DFT results

| compound | case | method | remark | net atomic charge on the attacked Ga (Bader) [e] | net atomic charge of the leaving O from Bader analysis [e] |
|---|---|---|---|---|---|
| a-InGaZnO₄ | reaction Ga-O + CH3OH → Ga-OCH3 + H-O of one molecule with one Ga-O bond, at one 1.86 Å bond picked as typical, with the attacked Ga bonded to 5 O, and the leaving O to 2 Ga, 1 In and 1 Zn at angles of 91°, 100° and 158° to the bond, before the molecule comes | r2SCAN+rVV10 | a learned potential made the glass | 1.92 | -1.32 |